{"formula": "Al3As2Sb", "sg": "P3m1", "case": "-1% biaxial strain in the (0001) plane", "xc": "r²SCAN", "strain along the (0001) plane normal [%]": 0.492}
{"formula": "Zn3S2Se", "sg": "R3m", "case": "+4.5% biaxial strain in the (0001) plane", "xc": "r²SCAN", "strain along the (0001) plane normal [%]": -2.554}
{"formula": "CoPdNi2", "sg": "R3m", "case": "+1.2% biaxial strain in the (0001) plane", "xc": "r²SCAN", "strain along the (0001) plane normal [%]": -0.895}
{"formula": "Ga4Se3S", "sg": "P63mc, no. 186", "case": "+1.2% biaxial strain in the (0001) plane", "xc": "r2SCAN+D3(BJ)", "strain along the (0001) plane normal [%]": -0.698}
{"formula": "W4S3Se5", "sg": "P3m1, no. 156", "case": "-1.2% biaxial strain in the (0001) plane", "xc": "r2SCAN+D3(BJ)", "strain along the (0001) plane normal [%]": 0.473}
{"formula": "AlB2N3", "sg": "P63mc", "case": "-1% biaxial strain in the (0001) plane", "xc": "r²SCAN", "strain along the (0001) plane normal [%]": 0.232}
{"formula": "ScGeSbTe4", "sg": "R3m, no. 160", "case": "+1.5% biaxial strain in the (0001) plane", "xc": "r2SCAN+rVV10", "strain along the (0001) plane normal [%]": -1.487}
{"formula": "In4Al2PSb5", "sg": "P3m1, no. 156", "case": "-1.5% biaxial strain in the (0001) plane", "xc": "r²SCAN", "strain along the (0001) plane normal [%]": 0.746}
{"formula": "SrMn2Sb2", "sg": "P-3m1, no. 164", "case": "-2% biaxial strain in the (0001) plane", "xc": "PBEsol", "remark": "not the ground state", "strain along the (0001) plane normal [%]": 1.590}
{"formula": "Si2CGe", "sg": "P3m1, no. 156", "case": "+2.4% biaxial strain in the (0001) plane", "xc": "r²SCAN", "strain along the (0001) plane normal [%]": -0.673}
{"formula": "indium(II) telluride (InTe)", "sg": "R3m, no. 160", "case": "-4.5% biaxial strain in the (0001) plane", "xc": "r2SCAN+D3(BJ)", "strain along the (0001) plane normal [%]": 3.178}
{"formula": "wurtzite indium monoantimonide", "sg": "P63mc, no. 186", "case": "-1.5% biaxial strain in the (0001) plane", "xc": "r²SCAN", "strain along the (0001) plane normal [%]": 0.728}
{"formula": "MgHg3S2Te2", "sg": "R3m, no. 160", "case": "-1% biaxial strain in the (0001) plane", "xc": "r²SCAN", "strain along the (0001) plane normal [%]": 0.869}
{"formula": "CoIr3Sb4Te4", "sg": "R3", "case": "-2.4% biaxial strain in the (0001) plane", "xc": "HSE06", "strain along the (0001) plane normal [%]": 1.481}
{"formula": "In2GaP3", "sg": "P3m1", "case": "-0.75% biaxial strain in the (0001) plane", "xc": "r²SCAN", "strain along the (0001) plane normal [%]": 0.402}
{"formula": "Ni5AuSn6", "sg": "R-3, no. 148", "case": "-1.5% biaxial strain in the (0001) plane", "xc": "r²SCAN", "strain along the (0001) plane normal [%]": 1.452}